First-principles data

Compound	Symmetry	expt.	Method	Remark	Formation energy [eV per atom]
NbGe2	#70	NbGe2 (P6222): formation enthalpy = -20.8 kcal/mol (298 K)	HSE06 hybrid DFT	-	-0.4
Pt2SeS3	#164	-	r²SCAN+D3(BJ)	-	-0.5
Sr2MgSe3	#164	-	r2SCAN meta-GGA	-	-2.0
RuPdNi2Si2	P4mm	-	DFT (PBEsol)	-	-0.6
ZrNb3CN3	Amm2	-	DFT (PBEsol)	-	-1.2
NbAgCo3Ni	#160	-	r2SCAN meta-GGA	doubtful	0.0
tetragonal BiOBr	#129	formation enthalpy = -297 kJ/mol	HSE06 hybrid DFT	doubtful: it includes the strain energy of another functional's geometry	-1.2
MgIrNi2C	#123	-	DFT (PBEsol)	-	-0.2
Ta2MoPt	#225	-	r2SCAN meta-GGA	-	-0.3
Sr3NF3	#221	-	r2SCAN meta-GGA	-	-2.9
SrZn2O3	Immm	-	DFT-LDA	-	-2.2
Cd6Si2N	#225	-	r²SCAN-L	-	0.4
In3PSb2	#119	-	OFR2	-	-0.2
MgSc3Ru2	#123	-	WC	doubtful: it includes the strain energy of another functional's geometry	-0.5
AlInWO6	#149	-	LAK	-	-2.4
SrPdTe	#216	-	rVV10	-	-1.0
Sr2ThLi2S5	#12	-	DFT (PBEsol)	-	-1.9
Lu4S4TeSe	C2/m	-	HSE06 hybrid DFT	-	-2.1
YNaSTe	R3m	-	optPBE-vdW	-	-1.6
HfPbSe3Te	#156	-	DFT-LDA	-	-0.5
InAgSeTe	#166	-	DFT (PBEsol)	-	-0.2
Cr3C	#71	-	r2SCAN meta-GGA	-	0.3
Hg7S3Te4	Imm2	-	DFT (PBEsol)	-	-0.1
NaInGa2S4	#87	-	r²SCAN+rVV10	-	-0.8
MoGa	#63	-	DFT-LDA	doubtful: it includes the strain energy of another functional's geometry	0.0
Ca6SSe3Te2	#12	-	r2SCAN meta-GGA	-	-2.2
Zn5S4Te	#119	-	PET-OMAD-S (machine-learned potential)	-	-0.7
Ta2PtPd	Amm2	-	HSE06 hybrid DFT	-	-0.5
K3NaCu2As2	Pm	-	r2SCAN meta-GGA	-	-0.4
Y2PtZn	#38	-	r²SCAN+SOC	-	-0.9
CrGeSTe	#166	-	BLYP	doubtful: it includes the strain energy of another functional's geometry	-0.1
TaPdAl	#107	-	PET-OMat-S (machine-learned potential)	-	-0.5